When CuCo (112̄0) (R3̄m, rhombohedral) (film 5.0 angstroms in thickness) is calculated with HSE06, the calculated bandgap is 0.00 eV. We ran r2SCAN+rVV10 on the (11-20) surface of MgInVCl6 (P312) (9.5 Å film) and found that its calculated bandgap is 0.51 eV. When the (010) surface of CuZnGaSe3 (Cm) (4.0 Å film) is calculated with PBEsol, the calculated bandgap is 1.47 eV. We ran optPBE-vdW on Zn₂Cd₃SSe₄ (112̄0) (R3m, rhombohedral) (film 6.2 angstroms in thickness) and found that its calculated bandgap is 1.55 eV. We ran PBEsol on CuNiPdLa₂ (P2₁/m, monoclinic) and found that its calculated bandgap is 0.00 eV. We ran MS1 on ordered TiIn₀.₈Al₀.₂ (P4/mmm, tetragonal) and found that its calculated bandgap is 0.00 eV. We ran HSE03 on NaKGe₂As₂ (112̄0) (P3m1, trigonal) (film 3.8 angstroms in thickness) and found that its calculated bandgap is 1.32 eV. We ran BEEF-vdW on In₈TeS₂Se₅ (Pm, monoclinic) and found that its calculated bandgap is 0.63 eV. We ran HSE06 on InMgCa (101̄0) (P6̄2m, hexagonal) (film 6.9 angstroms in thickness) and found that its calculated bandgap is 0.00 eV. We ran HSE06 on AuPt₅V₄ (110) (P4/mmm, tetragonal) (film 7.6 angstroms in thickness) and found that its calculated bandgap is 0.00 eV. We ran HSE06 on CuZrGeAs (100) (P4/nmm, tetragonal) (film 9.2 angstroms in thickness) and found that its calculated bandgap is 0.00 eV. We ran rVV10 on Fe₂Te (P3̄m1, trigonal) and found that its calculated bandgap is 0.00 eV. When TeSeO₄ (Ima2, orthorhombic) is calculated with PBEsol, the calculated bandgap is 2.73 eV. We ran PBEsol+DMFT on a (101) film of La3Ti2N6 (about 8 Å thick (on the ordered crystal's own axes), with Cr for the outermost Ti) and found that its calculated bandgap is 0.00 eV. When a slab model of the (100) surface of TaTiSi (roughly 11 angstroms thick, using the ordered phase's crystallographic axes) is calculated with PBEsol, the calculated bandgap is 0.00 eV. We ran HSE03 on ZnRh₂Y₂ (010) (Immm, orthorhombic) (film 8.7 angstroms in thickness) and found that its calculated bandgap is 0.00 eV.